First-principles data

According to RPBE, carbon as an impurity at the asymmetrical 22° (10 -9 -1 7)//(5 -11 6 7) boundary in h.c.p. ruthenium (putative ground state, 6.75 solutes/nm²) (remark: not checked against measurements) has a mean segregation energy per solute atom from the most favorable site in bulk Ru, negative if bound of -1.17 eV.